First-principles data

orthorhombic CuLi$_2$Br$_2$Cl in Cmc2$_1$, No. 36 was studied in r2SCAN+rVV10, where its atomic volume equals 22.2 Å³/atom. Within r²SCAN, cubic Tc$_2$Zr in Fd$\bar{3}$m, No. 227 is found to have a lowest optical phonon frequency ω$_{opt}$(Γ) of 133 cm^-1 and an ω$_{max}$(Γ) without LO-TO splitting of 293 cm^-1.